DFT results

## LuCu4In in F-43m, +2.4% biaxial strain in the (001) plane
DFT (r2SCAN) results
density of states within about 0.2 eV of the Fermi level: 0.105 states/eV per atom
energy relative to the unstrained cell: 10.09 meV/atom
mean in-plane stress, positive in tension: 4.342 GPa

## TiNbC2 in P4/mmm, #123
hybrid DFT (HSE06) results
density of states within about 0.2 eV of the Fermi level: 0.248 states/eV per atom
mean Fermi velocity: 8.037 10⁵ m/s

## Sc2CuAl in P4/mmm
DFT-PBEsol results
density of states within about 0.2 eV of the Fermi level: 0.680 states/eV per atom
mean Fermi velocity: 3.195 10⁵ m/s
shear modulus (Hill average): 48.47 GPa
Young's modulus (Hill average): 123.0 GPa
elastic constant C11: 131.4 GPa
elastic constant C12: 58.94 GPa

## Ru5Mo in P-62m, #189
WC results
density of states within about 0.2 eV of the Fermi level: 0.809 states/eV per atom